DFT results

1. substrate-free TiO2 film (tetragonal rutile, P42/mnm) with (110) orientation and 6 layers of cations, 2×1 surface cell, unpassivated surfaces, 2 Gd_Ti and 1 V_O per 38 Å² supercell, dopants in the central layers of the slab: LDA on r2SCAN+rVV10 geometries (remark: not checked against measurements) solution energy (taking up bixbyite Gd2O3 and giving off rutile TiO2) 0.705 eV per Gd, absolute change in vacuum-level offset upon doping 0.75 eV
2. unsupported 6-cation-layer Hf0.5Zr0.5O2 (101) slab cleaved from the tetragonal P42/nmc phase, indexed on a 3.6 × 3.6 × 5.2 Å cell, Hf and Zr in alternate planes, with 2 H2O taken up on each face, doped with 2 Gd for Hf and 1 O vacancy per 45 Å² cell, dopants in the middle layers: PBEsol on r2SCAN+rVV10 geometries (remark: not checked against measurements) energy of solution of bixbyite Gd2O3 with formation of monoclinic HfO2 -0.354 eV per Gd
3. freestanding (001)-oriented antipolar Pbca HfO2 thin film with a thickness of 6 cation layers, bare slab with 2 Gd replacing Hf in the second cation layer and 1 oxygen vacancy per 52 Å² in-plane cell, indices in the 10.0 × 5.2 × 5.0 Å basis: one-shot HSE06 on r2SCAN+rVV10 orbitals and geometries (remark: not checked against measurements; includes a move of the O vacancy to the surface) energy of solution of bixbyite Gd2O3 with formation of monoclinic HfO2 -0.066 eV per Gd